DFT (r2SCAN) predicts that ordered Si0.5Ge0.25Sn0.25 [P2/m, monoclinic] ((010) in-plane biaxial strain of +1.5%) has a maximum first-shell bond length around germanium of 2.576 Å and a strain component in the direction normal to (010) of -0.784 %.